Computed values

SrCoS$_2$O$_8$ [C2/m, monoclinic], lattice parameters set to BaCoS$_2$O$_8$ values by HSE06 -> max. atomic spin moment m$_s$ 2.719 μ_B